Computed values

TM predicts that a Sb dopant on a Te site (site 2 of 2) in Ba₄SeTe₃ (#47) (sublattice concentration 1/12) has a net spin magnetization integrated over the cell of 1 Bohr magnetons and a largest local magnetic moment (spin contribution) of 0.269 Bohr magnetons.

EV93 gives a Ti dopant on an In site in Cl₆Cu₂InTl (#148) (sublattice concentration 1/4) a net spin magnetization integrated over the cell of 1.001 Bohr magnetons and a largest local magnetic moment (spin contribution) of 0.962 Bohr magnetons.

B3PW91 predicts that a P dopant on a Se site (site 3 of 3) in Hf₃S₇Se₃Sn₂ (#156) (sublattice concentration 1/9) (remark: doubtful: the k-mesh, or the interpolation on it, may be too coarse) has a net spin magnetization integrated over the cell of 0.000 Bohr magnetons and a largest local magnetic moment (spin contribution) of 0.000 Bohr magnetons.

r²SCAN+rVV10 gives a neutral vacancy on the At sublattice in At₂H₄MgO₂ (#12) (36 atoms per supercell) a net spin magnetization integrated over the cell of 0.998 Bohr magnetons and a largest local magnetic moment (spin contribution) of 0.091 Bohr magnetons.

DFT-r2SCAN gives a Fe dopant on a Ru site in Ba₃NiO₉Ru₂ (#164) (sublattice concentration 1/4) (remark: not the ground state) a net spin magnetization integrated over the cell of 16 Bohr magnetons and a largest local magnetic moment (spin contribution) of 2.735 Bohr magnetons.

DFT-PBEsol gives a N dopant on an O site (next to 1 W) in Ba₂MoO₈W (#82) (sublattice concentration 1/16) a net spin magnetization integrated over the cell of 1 Bohr magnetons and a largest local magnetic moment (spin contribution) of 0.548 Bohr magnetons.

DFT-r2SCAN predicts that an Y dopant on a Ba site (13-fold site) in Ba₂LaRh (#129) (sublattice concentration 1/16) (remark: doubtful) has a net spin magnetization integrated over the cell of 0.096 Bohr magnetons and a largest local magnetic moment (spin contribution) of 0.088 Bohr magnetons.

r²SCAN+rVV10 gives a Fe dopant on a Pt site in PtS₃TeZr (#156) (sublattice concentration 1/4) a net spin magnetization integrated over the cell of 3.945 Bohr magnetons and a largest local magnetic moment (spin contribution) of 3.364 Bohr magnetons.

r²SCAN+rVV10 gives a K dopant on a Ca site in CaCsP (#129) (sublattice concentration 1/8) a net spin magnetization integrated over the cell of 1 Bohr magnetons and a largest local magnetic moment (spin contribution) of 0.166 Bohr magnetons.

mBEEF gives a neutral vacancy on the Al sublattice in AlB₄N₅ (#44) (50 atoms per supercell) a net spin magnetization integrated over the cell of 0.999 Bohr magnetons and a largest local magnetic moment (spin contribution) of 0.311 Bohr magnetons.

DFT-PBEsol predicts that a neutral Mg vacancy (site 1 of 2) in Mg2HfSnO6 (R3) (40-atom cell) has a net spin magnetization integrated over the cell of 2 Bohr magnetons and a largest local magnetic moment (spin contribution) of 0.249 Bohr magnetons.

DFT-PBEsol gives a neutral Be interstitial in BeHSbSr (#156) (72 atoms per supercell) (remark: doubtful) a net spin magnetization integrated over the cell of 0.250 Bohr magnetons and a largest local magnetic moment (spin contribution) of 0.030 Bohr magnetons.

DFT-HSE06 predicts that Cd substituting for Tl in TlHgAsS3 (Cmce) (25% Cd) (remark: doubtful) has a net spin magnetization integrated over the cell of 0.500 Bohr magnetons and a largest local magnetic moment (spin contribution) of 0.163 Bohr magnetons.

DFT (LDA) gives a Mg dopant on a Bi site in Bi₂Ca₂Se₅ (#164) (sublattice concentration 1/8) (remark: doubtful) a net spin magnetization integrated over the cell of 0.001 Bohr magnetons and a largest local magnetic moment (spin contribution) of 0.000 Bohr magnetons.

DFT-r2SCAN gives Ga substituting for Pb (site 1 of 3) in SrPb3Ti4O12 (Amm2) (1 in 6) a net spin magnetization integrated over the cell of 1 Bohr magnetons and a largest local magnetic moment (spin contribution) of 0.220 Bohr magnetons.

WC predicts that a neutral vacancy on the Bi sublattice (site 2 of 2) in Bi₂CsMg₂Rb (#99) (48 atoms per supercell) (remark: doubtful) has a net spin magnetization integrated over the cell of 0.000 Bohr magnetons and a largest local magnetic moment (spin contribution) of 0.000 Bohr magnetons.

rVV10 predicts that a neutral vacancy on the Sn sublattice (site 2 of 2) in Se₈Sn₂TiZr (#156) (48 atoms per supercell) (remark: doubtful: the moment doesn't fit the electron count, so bands are partly filled on this k-mesh) has a net spin magnetization integrated over the cell of 1.598 Bohr magnetons and a largest local magnetic moment (spin contribution) of 0.195 Bohr magnetons.

DFT-PBEsol predicts that a Se dopant on an I site (4-fold site) in I₅Li₂Rb₃ (#71) (sublattice concentration 1/25) has a net spin magnetization integrated over the cell of 1 Bohr magnetons and a largest local magnetic moment (spin contribution) of 0.419 Bohr magnetons.

MS1 gives a neutral vacancy on the Si sublattice (site 2 of 2) in NpSi₃ (#123) (32 atoms per supercell) (remark: doubtful) a net spin magnetization integrated over the cell of 1.571 Bohr magnetons.

SOGGA11 predicts that Y substituting for Ba in Rb2BaO2 (C2/m) (1 in 7) (remark: doubtful) has a net spin magnetization integrated over the cell of 0.000 Bohr magnetons and a largest local magnetic moment (spin contribution) of 0.000 Bohr magnetons.

DD-RSH-CAM predicts that a neutral vacancy on the Zr sublattice in ClHSZr (#160) (28 atoms per supercell) (remark: doubtful) has a net spin magnetization integrated over the cell of 0.500 Bohr magnetons and a largest local magnetic moment (spin contribution) of 0.072 Bohr magnetons.

DFT-PBEsol gives a Se dopant on a Ga site in corundum-type gallium sesquioxide (sublattice concentration 1/16) a net spin magnetization integrated over the cell of 1 Bohr magnetons and a largest local magnetic moment (spin contribution) of 0.309 Bohr magnetons.

vdW-DF2 predicts that a Ba dopant on a Cs site in Cs₂F₄Pd (#123) (sublattice concentration 1/8) has a net spin magnetization integrated over the cell of 0.999 Bohr magnetons and a largest local magnetic moment (spin contribution) of 0.182 Bohr magnetons.

r²SCAN+rVV10 gives As substituting for Sn in Sn2TiO4 (P42/mbc) (1 in 8) (remark: doubtful: the run may have ended in a false, metastable or unconverged electronic or spin state) a net spin magnetization integrated over the cell of 0.500 Bohr magnetons.